| Formula | Space group | Case | Functional | Remark | κ_L at 300 K with 1 × 10²¹ defects/cm³ [W/m-K] |
|---|---|---|---|---|---|
| 3C-SiC | F4̄3m | substitutional La on the C site (LaC), charge +3, La relaxed off the site, no free-carrier scattering | r²SCAN + T-matrix and Boltzmann transport | this method missed its lab check on dopants that give free carriers; the defect's scattering is probably a little low; may not be converged in the phonon mesh; rough, as it's largely extrapolated to long waves | 40.1 |